First-principles data

optB88-vdW//rev-vdW-DF2 predicts that the Ru(0001) surface reaction step RuF5(s) + SiH3(s) → RuF4(s) + SiH3F(s), with (s) denoting an adsorbed surface species (remark: the same calculation in rev-vdW-DF2 missed its lab check; a lower path, on which other bonds change too, may exist; a reactant or product has no intact minimum; further bonds break past the saddle) has an energy barrier measured from the isolated adsorbed reactants of 0.80 eV. optB88-vdW//rev-vdW-DF2 predicts that the conversion of adsorbed C2H5 and adsorbed oxygen into adsorbed CH3CH and adsorbed OH on Rh(111) (remark: the same calculation in rev-vdW-DF2 missed its lab check) has an energy barrier measured from the isolated adsorbed reactants of 1.42 eV. rev-vdW-DF2 predicts that the reaction CH3CHC(O)CHCHCCH* + O* → CH2CHC(O)CHCHCCH* + OH* on Mo(110) (remark: this method missed its lab check) has an energy barrier measured from the isolated adsorbed reactants of 1.36 eV. optB88-vdW//rev-vdW-DF2 predicts that the reaction AlH(CH3)2Cl* + TiCl3* → Ti(CH3)Cl3* + AlH(CH3)Cl* on Al-terminated γ-TiAl(110) (remark: the same calculation in rev-vdW-DF2 missed its lab check; a bond is so stretched that an adsorbate may be little more than its pieces) has an energy barrier measured from the isolated adsorbed reactants of 0.56 eV.